{"formula": "YRh4NiGa2", "sg": "P4/mmm", "case": "neutral Rh antisite on the Ni site, 32-atom cell, from the pure elements", "xc": "r2SCAN", "ΔEf [eV]": 0.69}